## monoclinic Ag2O8Rh3 in C2/m, No. 12
r²SCAN results
magnetisation: 0.067 T
spin polarisation at Fermi level: -43 %

## triclinic FeGeLa2O6 in P-1, No. 2
r²SCAN+U results
calculated least direct gap slope with log volume: 4.04 eV
log moment slope with log volume: 0.01
hydrostatic bulk modulus: 163 GPa

## Ba3PdAl10O20 in C2/m
r²SCAN results
electrons per atom (filled shells, O 2p): 5.2
band centre from the valence band top (filled shells, O 2p): -2.79 eV

## hexagonal Co3MnO8 in P6_3mc, No. 186
r²SCAN+U results
field gradient Vzz (Co): -19.1 ×10²¹ V/m²
field gradient's asymmetry (Co): 0.17
quadrupole coupling size (Co): 194 MHz
highest NQR line (Co): 41.5 MHz
field gradient Vzz (Mn): -1.35 ×10²¹ V/m²
field gradient's asymmetry (Mn): 0.00

## triple perovskite Ba3LiO9Os2
r²SCAN results
states at Fermi level with spin-orbit coupling: 0.32 per eV per atom

## Ca2PdZn in P4/mmm
r²SCAN results
electrons per atom (filled shells, Pd 4d): 9.7
band centre from the Fermi level (filled shells, Pd 4d): -2.71 eV
electrons per atom (filled shells, Zn 3d): 10
band centre from the Fermi level (filled shells, Zn 3d): -7.41 eV

## tetragonal AgAuSi2Y in I-4m2, No. 119
r²SCAN results
volume: 18.3 Å³ per atom

## monoclinic Cl6IrZn in C2, No. 5
r²SCAN+rVV10 results
mean Bader basin volume (Zn): 10.2 Å³
mean Bader basin volume (Ir): 13.9 Å³
mean Bader basin volume (Cl): 25.8 Å³

## Ag2FeBr4 in I-42m
r²SCAN+U+rVV10 shifted to the HSE06 gap results
refractive index at 589 nm (across c): 1.98
refractive index at 589 nm (along c): 2.02

## monoclinic In3La2Si2 in C2/m, No. 12
r²SCAN results
nearest neighbours (Si–Si): 2.34 Å
nearest neighbours (In–Si): 2.89 Å
nearest neighbours (La–Si): 3.14 Å

## Pd15Sn4Sb in P4/mmm
r²SCAN results
colour CIELAB (L*): 86
colour CIELAB (a*): 0.00
colour CIELAB (b*): 3
colour CIELAB (C*): 3

## Cs2KFeCl6 in Fm-3m
r²SCAN+U+rVV10 results
field gradient Vzz (Cs): 0.00 ×10²¹ V/m²
field gradient Vzz (K): 0.017 ×10²¹ V/m²
field gradient's asymmetry (K): 0.00
quadrupole coupling size (K): 0.025 MHz
highest NQR line (K): 0.012 MHz
field gradient Vzz (Fe): 0.00 ×10²¹ V/m²